PET-OMAD-S (machine-learned potential) predicts that a S-on-Br substitution (S_Br) (4-fold site) in orthorhombic TlSnBr3 (space group Cmcm) (on 1 of 18 sublattice sites) has a substitution energy of 1.18 eV.
HSE06 gives Al substituting for Mg in Mg6SiO8 (space group Fm-3m) (1 in 12) a substitution energy of 3.55 eV.
r2SCAN gives a Sb-on-S substitution (Sb_S) in tetragonal ordered PtS0.5Se0.5 (space group P-4m2) (on 1 of 8 sublattice sites) a substitution energy of 1.91 eV.
r2SCAN+D3(BJ) gives a Hf-on-vanadium substitution (Hf_V) in triclinic Ag2VAsO6 (space group P-1) (on 1 of 4 sublattice sites) (remark: doubtful: it includes the strain energy of another functional's geometry) a substitution energy of -1.22 eV.
r2SCAN predicts that a Li-on-In substitution (Li_In) in wurtzite InP (on 1 of 18 sublattice sites) (remark: doubtful) has a substitution energy of 1.71 eV.
r2SCAN gives a Sr-on-Ba substitution (Sr_Ba) in cubic Ba2MgUO6 (space group Fm-3m) (on 1 of 8 sublattice sites) a substitution energy of 0.27 eV.
PBEsol gives a Cd-on-In substitution (Cd_In) in monoclinic Ag3In (space group C2/m) (on 1 of 8 sublattice sites) a substitution energy of -0.02 eV.
PET-OMat-S (machine-learned potential) predicts that Co substituting for Ni (next to 2 Fe, 2 Mn and 8 Ni) in MnFeNi6 (space group P4/mmm) (1 in 24) has a substitution energy of 0.18 eV.
HSE06 gives a N-on-O substitution (N_O) in tetragonal Ca4AsBiO (space group I4mm) (on 1 of 5 sublattice sites) a substitution energy of 5.06 eV.
r2SCAN gives an O-on-N substitution (O_N) in cubic Mo3Zn2N (space group P4132) (on 1 of 4 sublattice sites) (remark: doubtful) a substitution energy of -0.46 eV.
LDA gives an In-on-Te substitution (In_Te) (site 3 of 3) in monoclinic GaTe (space group C2/m) (on 1 of 18 sublattice sites) (remark: doubtful: it includes the strain energy of another functional's geometry) a substitution energy of 2.43 eV.
r2SCAN gives a Pb-on-Zn substitution (Pb_Zn) in stannite Cu2ZnGeS4 (on 1 of 4 sublattice sites) a substitution energy of 1.97 eV.
PBEsol gives a Zn-on-Al substitution (Zn_Al) (site 2 of 3) in rhombohedral Ga2Al3PAs4 (space group R3m) (on 1 of 21 sublattice sites) a substitution energy of 1.19 eV.
r2SCAN gives an Au-on-Pb substitution (Au_Pb) in orthorhombic PbO2 (space group Pnma) (on 1 of 8 sublattice sites) a substitution energy of 3.67 eV.
r2SCAN predicts that S substituting for O in CuO (space group P42/mmc) (1 in 16) (remark: doubtful: a missing or small moment may come from starting with too little spin, or none) has a substitution energy of 1.63 eV.
r2SCAN predicts that Sc substituting for Hf (8-fold site) in Hf3GeO8 (space group I-42m) (1 in 12) (remark: doubtful) has a substitution energy of 3.05 eV.